Simulation summary

Task: estimate the r²SCAN result for the (010) facet of ordered LiCl₀.₇₅Br₀.₂₅ in C2/m, #12 (7.3 Å slab).
Answer: calculated smallest direct gap 5.654 eV